Q: What does RPBE give for the Cu$_{3}$V$_{3}$Li (010) surface in Cmmm (remark: on (010), next to Cu and Li)?
A: The barrier to splitting gaseous CO2 in RPBE is 0.38 eV, the barrier to splitting adsorbed CO2 in RPBE is 0.83 eV and the transition-state energy for splitting CO2 in RPBE is 0.38 eV.

Task: estimate the RPBE result for the L10 PdMn (110) surface (remark: on (110), next to Mn and Pd).
Answer: barrier to splitting gaseous CO2 in RPBE 0.85 eV and transition-state energy for splitting CO2 in RPBE 0.85 eV

Q: What does RPBE give for the (110) surface of TiAu12 in Im-3 (remark: on (110), next to Au)?
A: The barrier to splitting gaseous CO2 in RPBE is 3.09 eV, the transition-state energy for splitting CO2 in RPBE is 3.09 eV and the energy of CO2's fragments side by side in RPBE is 2.89 eV.

Q: What does RPBE give for the Pd$_{6}$Ca$_{2}$Si (10$\bar{1}$1) surface in R$\bar{3}$m (remark: on (10−11), C next to Pd, O to Ca and Pd)?
A: The barrier to splitting gaseous CO2 in RPBE is 1.02 eV, the barrier to splitting adsorbed CO2 in RPBE is 1.33 eV, the transition-state energy for splitting CO2 in RPBE is 1.02 eV and the energy of CO2's fragments side by side in RPBE is 0.52 eV.

Task: estimate the RPBE result for the (100) surface of GaTi4Se4S4 in F-43m (remark: on (100), nearest to Ti).
Answer: barrier to splitting gaseous CO2 in RPBE 1.32 eV, energy of CO2's fragments side by side in RPBE 0.52 eV and transition-state energy for splitting CO2 in RPBE 1.32 eV

Task: estimate the RPBE result for the Pt$_{5}$ScSi (001) surface in P4/mmm (remark: on (001), nearest to Pt and Si).
Answer: barrier to splitting gaseous CO2 in RPBE 0.68 eV, transition-state energy for splitting CO2 in RPBE 0.68 eV and energy of CO2's fragments side by side in RPBE 0.16 eV

Q: What does RPBE give for the Rh$_{2}$Nb$_{3}$B$_{4}$ (010) surface in Immm (remark: on (010), C next to Rh, O to Nb and Rh)?
A: The barrier to splitting gaseous CO2 in RPBE is 0.45 eV and the transition-state energy for splitting CO2 in RPBE is 0.45 eV.

Q: What does RPBE give for the Sn$_{2}$CuPd$_{6}$ (301) surface in P4$_{2}$/mnm (remark: on (301), nearest to Cu and Pd)?
A: The barrier to splitting gaseous CO2 in RPBE is 1.82 eV, the energy of CO2's fragments side by side in RPBE is 0.89 eV and the transition-state energy for splitting CO2 in RPBE is 1.82 eV.

Q: What does RPBE give for the Pd$_{6}$Ac$_{2}$Si (001) surface in P4mm (remark: on the AcPd side of (001), with the saddle 0.42 eV below the gas)?
A: The barrier to splitting gaseous CO2 in RPBE is 0.00 eV.

Q: What does RPBE give for the In$_{20}$Au$_{4}$CuRh$_{5}$LiNa (100) surface in Cm (remark: on the NaRhAuIn3 side of (100), C next to Rh, O to In and Na)?
A: The barrier to splitting gaseous CO2 in RPBE is 0.64 eV, the barrier to splitting adsorbed CO2 in RPBE is 1.18 eV, the transition-state energy for splitting CO2 in RPBE is 0.64 eV and the energy of CO2's fragments side by side in RPBE is -0.58 eV.

Task: estimate the RPBE result for the Ni$_{15}$YSb$_{4}$ (131) surface in P4/m (remark: on (131), with the saddle 0.09 eV below the gas).
Answer: barrier to splitting gaseous CO2 in RPBE 0.00 eV

Task: estimate the RPBE result for the Zn$_{3}$Ni$_{2}$Ge (100) surface in Fd$\bar{3}$m (remark: on the Ni2Zn side of (100), C next to Ni, O to Ni and Zn).
Answer: barrier to splitting gaseous CO2 in RPBE 1.05 eV, transition-state energy for splitting CO2 in RPBE 1.05 eV and energy of CO2's fragments side by side in RPBE 0.39 eV

Task: estimate the RPBE result for the (001) surface of NaNi34Zn23GaGe5 in Cmmm (remark: on the NaNi6Ge side of (001), nearest to Ni).
Answer: barrier to splitting gaseous CO2 in RPBE 0.17 eV

Task: estimate the RPBE result for the (11-21) surface of Pd3Pt3SnSi2 in P-6 (remark: on the PtSi side of (11−21), nearest to Pt and Si).
Answer: barrier to splitting gaseous CO2 in RPBE 0.83 eV and energy of CO2's fragments side by side in RPBE 0.19 eV

Task: estimate the RPBE result for the InPt$_{2}$Na$_{2}$ (0001) surface in P$\bar{3}$m1 (remark: on (0001), C next to Pt, O to In and Na).
Answer: barrier to splitting gaseous CO2 in RPBE 0.52 eV, barrier to splitting adsorbed CO2 in RPBE 1.57 eV, transition-state energy for splitting CO2 in RPBE 0.52 eV and energy of CO2's fragments side by side in RPBE 0.41 eV

Q: What does RPBE give for the (001) surface of Pt5SiSb in P4/mmm (remark: on (001), nearest to Pt)?
A: The barrier to splitting gaseous CO2 in RPBE is 1.33 eV and the transition-state energy for splitting CO2 in RPBE is 1.33 eV.